Computed values

* Sr6RhAu3 (space group P21/c): r²SCAN states at Fermi level with spin-orbit coupling 0.48 per eV per atom
* CsMg3ZnAs3 (space group Pmm2): r2SCAN+rVV10 electron density of states mass 0.36 m_e, effective density of conduction states at 300 K 5.5e+18 per cm³, distance to the next conduction band 0.09 eV, hole mass 1.4 m_e, hole density of states mass 2.9 m_e, effective density of valence states at 300 K 1.3e+20 per cm³